Calculated properties

Q: What does RPBE on rescaled r2SCAN geometries give for Al3 Ir1 (space group P63/mmc) (remark: not checked against measurements)?
A: The bulk ballistic conductance per area at 300 K (along [1-210]) is 0.259 ×10¹⁵ S/m².